Simulation summary

Crystal & Space group & System & Method & Maximum first-shell bond length around molybdenum [angstrom] & Mean lateral strain ε_lat [%] \\
\hline
MoPt2Se5Te & Cm & uniaxial [010] strain of +1.5% & r2SCAN+rVV10 & 3.071 & -0.451 \\